Within PBE0@PBE, tetragonal BaSrHf2O6 (space group #123) is found to have a calculated minimum vertical band gap of 6.406 eV.
Within PBEsol, Sn3SiGe5C9 (space group P31m) (-2% biaxial strain in the (0001) plane) is found to have a calculated minimum vertical band gap of 1.809 eV.
Within PBEsol0, orthorhombic Ge3Si5 (space group #38) (+3% isotropic strain within the (001) plane) is found to have a calculated minimum vertical band gap of 1.320 eV.
rhombohedral BiFeO3 (space group R3c) (at 5 GPa) was studied in PBEsol, where its calculated minimum vertical band gap equals 0.982 eV.